Calculated properties

r2SCAN+rVV10 run on CsNaS in P4/nmm, no. 129, T = 300 K finished: median heat-carrier MFP = 24 nm, median speed of heat-carrying phonons = 1.7 km/s, median relaxation time of heat-carrying phonons = 13 ps
DFT-r2SCAN run on SrAg2O4 in I41/a, no. 88, T = 300 K finished: median heat-carrier MFP = 76 nm, median speed of heat-carrying phonons = 2.7 km/s, median relaxation time of heat-carrying phonons = 27 ps
DFT-r2SCAN run on AgScP2O7 in C2, at 600 K finished: median heat-carrier MFP = 1.5 nm, median speed of heat-carrying phonons = 2.5 km/s, median relaxation time of heat-carrying phonons = 0.59 ps
r2SCAN+rVV10 run on 1T'-molybdenum ditelluride, T = 600 K finished: median heat-carrier MFP = 28 nm, median speed of heat-carrying phonons = 2.2 km/s, median relaxation time of heat-carrying phonons = 11 ps
DFT-r2SCAN run on lanthanum vanadate (LaVO4) in I41/a, no. 88, T = 300 K finished: median heat-carrier MFP = 23 nm, median speed of heat-carrying phonons = 2.8 km/s, median relaxation time of heat-carrying phonons = 6.4 ps
r2SCAN+U run on 8H-Ba2CrTaO6, T = 300 K finished: median heat-carrier MFP = 60 nm, median speed of heat-carrying phonons = 3.1 km/s, median relaxation time of heat-carrying phonons = 17 ps
DFT-r2SCAN run on Sc2InIrO8 in Cmmm, no. 65, T = 600 K finished: median heat-carrier MFP = 18 nm, median speed of heat-carrying phonons = 3.1 km/s, median relaxation time of heat-carrying phonons = 4.6 ps
DFT-r2SCAN run on α-strontium metasilicate, T = 300 K finished: median heat-carrier MFP = 29 nm, median speed of heat-carrying phonons = 3.1 km/s, median relaxation time of heat-carrying phonons = 7.2 ps